Computed values

[r²SCAN+rVV10] an SnS-type monolayer of GeSe, at +4% strain along the armchair axis with the other axis held, uniform polarization reversal at fixed lattice, at the transition state (remark: not checked against measurements): shortest Ge-Se distance (Ge with 5 neighbors) = 2.46 Å, longest Ge-Se distance (Ge with 5 neighbors) = 3.54 Å